formula & space group & system & method & result \\
\hline
GaLa₄Sb (1 0 0) surface & C2/c, #15 & 8.2 Å thick layer & HISS & workfunction 2.6 eV \\
Pd & R3̄m, #166 & - & HSEsol & DOS within ~0.2 eV of EF 1.738 states/eV per atom; Fermi-surface average of vF 2.968 10⁵ m/s \\